{"formula": "Ag4 Al3", "sg": "No. 71", "case": "(001) in-plane biaxial strain of -2%", "xc": "DFT-HSE06", "volume [Å³/atom]": 16.3}